Relaxed structures from a DFT study of interstitial Be at the In core of the 30° Shockley partial in InP (F-43m)

They can include metastable forms and reference structures, such as a clean host or a free molecule. Learned potentials proposed many of the starting structures, and made any amorphous part.

The defect in the dipole's cell (BeIn288P288, charge +2), relaxed in r2SCAN:
577
Lattice="22.3452 -20.4671 0.9988 21.172 20.4671 -0.9253 0 0 16.707" pbc="T T T"
P 13.004 9.796 -0.399
In 27.538 7.232 -0.281
P 27.513 9.781 -0.267
In 15.436 10.626 -0.275
In 29.906 10.651 -0.339
P 17.896 6.388 -0.232
P 25.14 6.375 -0.21
In 20.314 7.226 -0.2
P 20.287 9.78 -0.211
In 22.699 10.627 -0.209
P 15.47 13.189 -0.248
P 22.702 13.182 -0.164
In 17.896 14.036 -0.172
In 25.107 14.032 -0.202
P 17.971 16.595 -0.077
P 25.133 16.587 -0.114
In 20.395 17.468 -0.055
In 15.856 0.445 0.033
In 22.931 0.412 0.018
P 13.52 -0.477 0.14
In 27.987 -2.989 0.231
In 13.548 -3.032 0.295
P 30.528 -7.23 0.394
P 32.975 -3.745 0.379
In 11.177 -6.562 0.488
In 32.947 -6.332 0.489
P 11.227 -4.049 0.497
P 8.738 -7.278 0.623
In 6.346 -3 0.741
In 35.419 -2.951 0.844
P 6.395 -0.439 0.875
In 4.062 0.472 0.998
P 42.969 -0.44 1.101
In 40.58 0.425 1.163
P 35.645 -0.411 1.269
P 4.407 3.006 1.25
In 6.86 3.836 1.308
P 6.921 6.394 1.424
In 35.94 3.901 1.514
P 9.976 -0.634 1.634
P 35.973 6.444 1.557
In 9.359 7.209 1.619
P 11.893 2.925 1.718
P 33.522 3.159 1.696
In 31.139 7.299 1.693
P 31.131 9.838 1.733
In 11.792 10.68 1.671
In 14.303 3.829 1.842
In 28.777 3.858 1.803
P 14.245 6.386 1.763
P 28.754 6.406 1.804
In 16.67 7.228 1.848
P 16.656 9.786 1.823
In 26.309 10.628 1.832
P 19.184 2.976 1.949
P 26.406 2.969 1.931
P 21.524 6.376 1.897
In 23.93 7.226 1.88
P 23.904 9.779 1.878
In 19.076 10.63 1.877
P 19.096 13.188 1.919
P 26.307 13.182 1.874
In 21.51 14.043 1.934
P 31.261 -0.454 1.964
In 21.594 3.823 1.959
P 21.57 16.601 2.03
In 23.981 17.467 2.001
P 24.169 -0.445 2.105
In 12.244 0.414 2.144
In 19.34 0.427 2.13
In 26.559 0.418 2.052
In 33.504 0.673 2.14
P 16.942 -0.427 2.184
P 19.517 -17.483 2.313
In 21.932 -16.618 2.259
P 22.002 -14.061 2.34
In 24.42 -13.21 2.345
In 21.995 -6.394 2.341
P 21.928 -3.838 2.264
In 17.1 -2.979 2.3
In 24.338 -2.996 2.27
In 17.208 -13.185 2.396
P 24.443 -10.651 2.374
P 17.203 -10.635 2.428
In 19.613 -9.791 2.377
In 26.864 -9.809 2.418
P 19.584 -7.237 2.36
P 26.855 -7.247 2.387
In 14.753 -6.402 2.449
P 14.707 -3.847 2.41
P 29.23 -3.838 2.355
In 31.644 -2.961 2.394
In 29.275 -6.402 2.459
In 9.963 -3.098 2.479
P 31.727 -10.679 2.565
In 12.376 -9.814 2.568
P 12.357 -7.268 2.612
P 34.16 -7.202 2.613
In 7.53 -6.427 2.716
In 36.605 -6.409 2.828
P 7.56 -3.879 2.778
In 7.826 0.434 2.805
P 36.666 -3.846 2.914
In 39.119 -3.018 3.018
P 2.977 -0.44 3.104
P 39.39 -0.467 3.235
In 0.591 0.435 3.164
In 37.012 0.357 3.337
P 8.136 2.933 3.379
P 37.06 2.941 3.585
In 10.593 3.728 3.745
P 10.585 6.313 3.728
In 34.776 7.273 3.657
In 32.322 4.002 3.782
P 32.344 6.518 3.791
In 13.001 7.215 3.833
P 13.007 9.791 3.773
In 29.919 10.676 3.824
P 29.988 3.003 3.883
P 17.888 6.375 3.948
In 27.544 7.242 3.899
P 27.525 9.793 3.914
In 15.434 10.634 3.901
P 15.459 13.199 3.93
In 30.087 0.447 4.039
P 15.526 2.973 3.968
In 17.952 3.818 4.022
In 25.211 3.832 4.019
P 25.147 6.383 3.969
In 20.305 7.223 3.98
P 20.288 9.78 3.967
In 22.7 10.634 3.97
P 22.717 13.192 4.012
In 17.887 14.036 4.01
In 25.126 14.052 3.977
P 22.817 2.97 4.057
P 17.949 16.595 4.115
P 25.193 16.613 4.061
In 20.372 17.462 4.127
P 20.573 -0.44 4.204
P 27.733 -0.448 4.182
In 15.658 0.428 4.235
In 22.959 0.419 4.178
P 23.13 -17.474 4.341
In 25.552 -16.609 4.344
In 20.715 -2.992 4.345
In 18.302 -16.629 4.411
P 25.628 -14.052 4.437
In 20.794 -13.21 4.434
P 23.209 -7.243 4.437
P 18.315 -3.842 4.381
P 25.568 -3.844 4.38
In 27.981 -2.993 4.412
P 13.22 -0.432 4.369
P 18.378 -14.07 4.476
In 28.054 -13.206 4.503
P 20.809 -10.651 4.464
P 28.092 -10.64 4.518
In 16.003 -9.798 4.527
In 23.226 -9.802 4.459
P 15.974 -7.249 4.521
In 18.377 -6.396 4.45
In 25.628 -6.404 4.464
In 13.475 -2.982 4.476
P 13.602 -10.658 4.624
In 30.52 -9.793 4.633
P 30.535 -7.21 4.57
P 32.989 -3.681 4.563
In 11.114 -6.352 4.671
In 32.949 -6.298 4.671
P 11.058 -3.763 4.69
P 8.731 -7.245 4.795
In 6.435 -2.995 4.908
In 33.711 0.564 4.928
In 35.486 -2.998 5.023
P 6.74 -0.436 4.998
In 4.296 0.43 5.138
P 42.885 -0.445 5.294
In 40.501 0.426 5.376
P 4.445 2.984 5.414
P 35.908 -0.501 5.492
In 6.884 3.819 5.464
P 6.933 6.382 5.585
In 35.938 3.84 5.712
P 35.934 6.393 5.743
In 9.364 7.207 5.786
In 11.795 10.673 5.839
P 11.841 2.89 5.925
P 33.399 3.036 5.923
P 14.229 6.363 5.944
In 31.116 7.335 5.864
P 31.124 9.864 5.907
In 14.272 3.798 6.031
In 28.804 3.843 5.971
P 28.757 6.391 5.988
In 16.657 7.216 6.023
P 16.651 9.777 5.996
In 26.307 10.623 6.01
P 19.191 2.975 6.123
P 26.424 2.976 6.121
In 21.599 3.824 6.136
P 21.525 6.376 6.073
In 23.93 7.226 6.057
P 23.902 9.778 6.055
In 19.072 10.624 6.052
P 19.098 13.183 6.091
P 26.3 13.174 6.058
In 21.512 14.043 6.105
P 31.463 -0.233 6.185
In 26.504 0.426 6.229
P 21.578 16.601 6.194
In 23.987 17.478 6.158
P 24.132 -0.451 6.291
P 16.965 -0.435 6.28
In 19.357 0.426 6.265
In 21.924 -16.613 6.432
P 21.919 -3.845 6.449
In 24.328 -3.003 6.448
P 19.507 -17.483 6.479
P 21.999 -14.056 6.515
In 24.417 -13.195 6.521
P 24.45 -10.635 6.549
P 19.575 -7.248 6.543
In 21.986 -6.402 6.521
P 14.709 -3.854 6.535
P 29.28 -3.771 6.536
In 17.1 -2.986 6.455
In 17.185 -13.216 6.576
P 17.188 -10.659 6.612
In 19.601 -9.805 6.557
In 26.875 -9.789 6.598
P 26.878 -7.22 6.564
In 14.759 -6.406 6.605
In 29.305 -6.363 6.639
In 31.72 -2.932 6.631
In 12.102 0.406 6.565
P 31.729 -10.682 6.736
In 12.377 -9.812 6.699
P 12.36 -7.269 6.699
Be 31.752 1.834 6.715
P 34.163 -7.212 6.777
In 7.525 -6.443 6.906
In 9.927 -3.098 6.919
In 36.603 -6.414 7.022
P 7.528 -3.899 7
P 36.656 -3.853 7.138
In 39.099 -3.002 7.211
P 3.008 -0.427 7.191
In 7.682 0.45 7.232
In 0.615 0.436 7.28
P 39.321 -0.448 7.468
In 36.943 0.443 7.635
P 8.09 2.969 7.581
P 9.932 -0.625 7.744
P 37.086 2.996 7.788
In 34.802 7.324 7.85
In 10.56 3.747 7.942
P 10.574 6.326 7.907
P 13.006 9.793 7.947
P 30.161 2.885 7.979
P 32.348 6.611 7.966
In 12.995 7.218 8.009
In 29.902 10.656 8.012
P 15.555 2.978 8.141
In 32.453 4.138 8.113
P 17.894 6.388 8.123
P 25.141 6.375 8.148
In 27.54 7.223 8.083
P 20.285 9.782 8.144
P 27.515 9.772 8.092
In 15.436 10.626 8.078
In 22.696 10.631 8.147
P 15.472 13.188 8.108
P 22.814 2.967 8.236
In 17.966 3.838 8.193
In 25.209 3.826 8.204
In 20.31 7.228 8.156
P 22.701 13.185 8.19
In 17.897 14.037 8.183
In 25.106 14.036 8.155
P 25.132 16.59 8.241
P 27.659 -0.489 8.338
P 17.972 16.596 8.28
In 20.396 17.468 8.299
P 20.531 -0.433 8.39
In 30.028 0.274 8.354
In 15.857 0.445 8.387
In 22.93 0.415 8.371
P 23.136 -17.475 8.503
In 25.561 -16.613 8.501
In 20.699 -2.985 8.523
P 13.521 -0.477 8.494
In 18.332 -16.615 8.582
P 25.63 -14.055 8.6
In 20.798 -13.206 8.61
P 20.813 -10.65 8.641
In 23.228 -9.805 8.636
P 23.207 -7.248 8.613
In 18.367 -6.385 8.629
In 25.624 -6.415 8.64
P 25.555 -3.858 8.553
P 18.294 -3.83 8.559
In 13.548 -3.031 8.648
In 27.971 -3.035 8.606
P 18.383 -14.061 8.655
In 28.06 -13.221 8.668
P 28.091 -10.654 8.692
In 15.998 -9.779 8.705
P 15.958 -7.229 8.701
P 30.529 -7.224 8.748
P 13.584 -10.602 8.8
In 30.517 -9.805 8.805
In 11.177 -6.561 8.839
In 32.952 -6.341 8.843
P 11.227 -4.048 8.85
P 32.994 -3.741 8.762
P 8.736 -7.275 8.975
In 6.347 -3.002 9.094
In 35.444 -2.935 9.217
P 6.395 -0.44 9.228
In 4.062 0.471 9.35
P 42.969 -0.441 9.457
In 40.58 0.422 9.528
P 35.627 -0.4 9.645
P 4.406 3.006 9.601
In 6.859 3.835 9.66
P 6.92 6.392 9.775
In 35.962 3.907 9.911
P 35.975 6.45 9.921
P 9.976 -0.635 9.986
In 9.359 7.206 9.97
In 11.795 10.667 10.019
P 11.891 2.924 10.071
P 33.555 3.135 10.097
P 28.784 6.347 10.139
P 14.242 6.386 10.116
In 31.131 7.339 10.101
P 31.126 9.867 10.093
In 14.3 3.828 10.196
In 28.873 3.79 10.223
In 16.667 7.227 10.202
In 23.929 7.228 10.237
P 16.654 9.785 10.177
P 23.904 9.78 10.231
In 19.074 10.631 10.232
In 26.309 10.628 10.188
P 26.307 13.181 10.228
P 19.184 2.976 10.302
P 26.467 2.958 10.268
In 21.593 3.824 10.314
P 21.523 6.376 10.25
P 19.095 13.189 10.274
In 21.509 14.044 10.289
P 31.294 -0.489 10.378
P 21.57 16.601 10.384
In 23.981 17.469 10.355
P 24.15 -0.45 10.465
P 16.944 -0.425 10.537
In 12.244 0.414 10.497
In 19.342 0.428 10.485
In 26.535 0.406 10.455
In 21.936 -16.619 10.604
P 21.922 -3.84 10.617
In 24.332 -3.002 10.63
P 19.522 -17.484 10.652
P 22.001 -14.062 10.689
In 24.42 -13.213 10.696
P 24.441 -10.654 10.726
In 19.614 -9.791 10.732
P 26.851 -7.254 10.741
P 19.582 -7.237 10.713
In 21.993 -6.396 10.695
P 29.226 -3.853 10.722
In 17.101 -2.977 10.653
In 33.528 0.654 10.697
In 17.213 -13.182 10.759
P 17.204 -10.633 10.782
In 26.863 -9.815 10.773
In 14.755 -6.398 10.803
In 29.273 -6.416 10.821
P 14.708 -3.843 10.763
In 9.963 -3.099 10.832
In 31.65 -3 10.79
P 31.726 -10.683 10.915
In 12.38 -9.805 10.927
P 12.358 -7.261 10.965
P 34.167 -7.219 10.959
In 7.531 -6.429 11.072
P 7.56 -3.88 11.132
In 36.605 -6.408 11.184
In 7.826 0.433 11.158
P 36.671 -3.846 11.283
In 39.12 -3.014 11.376
P 2.979 -0.439 11.457
In 0.593 0.435 11.518
P 39.379 -0.464 11.595
In 36.997 0.37 11.713
P 8.133 2.933 11.733
P 37.116 2.954 11.948
In 34.783 7.287 12.028
In 10.591 3.727 12.099
P 10.583 6.312 12.082
P 13.005 9.788 12.127
In 32.397 4.005 12.204
P 32.352 6.525 12.158
In 12.999 7.213 12.187
In 27.56 7.216 12.244
In 29.917 10.679 12.196
P 30.068 2.945 12.295
P 15.524 2.973 12.321
P 17.887 6.374 12.301
P 25.156 6.374 12.313
In 20.304 7.223 12.333
P 20.287 9.78 12.32
P 27.531 9.774 12.256
In 15.432 10.632 12.256
In 22.698 10.634 12.323
P 15.459 13.196 12.284
In 25.125 14.052 12.33
P 22.831 2.97 12.398
In 17.951 3.818 12.375
In 25.233 3.823 12.363
P 22.717 13.192 12.365
In 17.886 14.036 12.365
P 25.193 16.613 12.415
In 22.959 0.418 12.546
In 30.117 0.366 12.489
P 17.951 16.594 12.47
In 20.373 17.462 12.482
P 27.73 -0.462 12.552
P 20.573 -0.439 12.56
In 15.658 0.429 12.589
P 23.128 -17.474 12.691
In 25.551 -16.612 12.696
P 25.557 -3.853 12.735
P 18.316 -3.839 12.734
In 20.715 -2.99 12.701
P 13.22 -0.432 12.723
In 18.335 -16.624 12.76
P 18.393 -14.063 12.832
P 25.626 -14.055 12.789
In 20.803 -13.206 12.786
P 20.813 -10.648 12.818
In 23.228 -9.803 12.812
P 23.205 -7.245 12.791
In 18.379 -6.391 12.804
In 25.623 -6.411 12.819
In 13.476 -2.982 12.83
In 27.971 -3.01 12.783
In 28.052 -13.212 12.856
P 28.089 -10.649 12.872
In 16.008 -9.79 12.883
P 15.976 -7.242 12.874
P 30.532 -7.229 12.926
P 32.997 -3.746 12.919
P 13.605 -10.645 12.98
In 30.517 -9.806 12.986
In 11.114 -6.351 13.028
In 32.953 -6.333 13.023
P 11.058 -3.763 13.044
P 8.73 -7.243 13.154
In 6.435 -2.995 13.263
In 35.466 -2.978 13.377
P 6.74 -0.436 13.352
In 4.296 0.43 13.492
In 33.596 0.657 13.502
P 42.889 -0.446 13.647
In 40.506 0.427 13.727
P 35.836 -0.473 13.835
P 4.442 2.984 13.769
In 6.882 3.818 13.819
P 6.931 6.38 13.94
In 35.967 3.905 14.044
P 35.983 6.449 14.098
In 9.363 7.204 14.141
P 33.581 3.102 14.243
In 11.794 10.667 14.197
P 11.84 2.89 14.279
In 28.804 3.836 14.344
P 14.228 6.364 14.299
P 28.76 6.389 14.334
In 31.135 7.314 14.258
P 16.65 9.776 14.35
P 31.128 9.851 14.268
In 14.272 3.799 14.386
P 21.528 6.375 14.422
In 16.656 7.215 14.377
In 23.936 7.221 14.405
P 23.904 9.774 14.404
In 19.071 10.624 14.407
In 26.311 10.616 14.354
P 19.098 13.182 14.445
P 26.301 13.169 14.406
P 31.479 -0.392 14.546
P 19.194 2.976 14.472
P 26.418 2.966 14.463
In 21.604 3.822 14.479
In 21.512 14.042 14.459
P 21.578 16.6 14.548
In 23.988 17.478 14.513
P 16.964 -0.435 14.635
In 19.356 0.426 14.622
In 26.526 0.414 14.62
P 24.143 -0.449 14.652
P 19.52 -17.482 14.838
In 21.931 -16.614 14.788
P 21.921 -3.841 14.804
In 17.1 -2.986 14.81
In 24.329 -3 14.807
P 22.001 -14.057 14.869
In 17.216 -13.181 14.931
In 24.417 -13.199 14.875
P 24.445 -10.642 14.903
In 19.615 -9.789 14.912
P 19.58 -7.235 14.898
P 26.864 -7.239 14.917
In 21.992 -6.396 14.876
P 14.709 -3.854 14.89
P 29.257 -3.822 14.887
In 31.677 -2.923 14.935
In 12.102 0.406 14.918
P 17.205 -10.631 14.967
In 26.868 -9.802 14.952
In 14.759 -6.406 14.961
In 29.287 -6.389 14.992
P 31.728 -10.687 15.091
In 12.376 -9.813 15.06
P 12.36 -7.27 15.054
P 34.163 -7.222 15.138
In 7.524 -6.443 15.264
In 9.927 -3.098 15.273
In 36.599 -6.412 15.372
P 7.527 -3.899 15.355
P 36.654 -3.851 15.481
P 3.01 -0.427 15.545
In 39.096 -3 15.562
In 0.617 0.437 15.633
In 7.682 0.45 15.586
P 39.319 -0.447 15.814
In 36.939 0.454 15.942
P 8.09 2.969 15.936
P 9.932 -0.626 16.097
P 37.108 3.006 16.123
In 34.767 7.294 16.192
In 10.56 3.748 16.297
In 32.352 3.927 16.304
P 10.574 6.327 16.262
P 32.356 6.47 16.314
P 29.996 3.003 16.441
In 12.995 7.22 16.366
In 30.153 0.457 16.547
P 15.557 2.978 16.494
In 17.971 3.837 16.545
In 25.199 3.823 16.544
P 22.803 2.964 16.584
P 20.531 -0.434 16.745
P 27.776 -0.442 16.689
P 23.135 -17.474 16.864
In 18.342 -16.614 16.941
In 25.56 -16.613 16.858
P 18.293 -3.832 16.914
P 25.572 -3.842 16.907
In 20.699 -2.986 16.879
P 18.396 -14.056 17.009
P 25.63 -14.056 16.956
In 20.805 -13.202 16.966
In 28.059 -13.223 17.023
P 28.09 -10.656 17.047
P 20.819 -10.646 16.995
In 23.233 -9.799 16.991
P 23.214 -7.241 16.967
In 18.364 -6.387 16.983
In 25.631 -6.4 16.992
In 15.989 -9.788 17.059
P 15.956 -7.234 17.055
P 13.577 -10.622 17.155
In 30.515 -9.807 17.16
